Sr3Ni2CmO8 in Amm2 | r2SCAN+U | E_f -2.4 eV atom⁻¹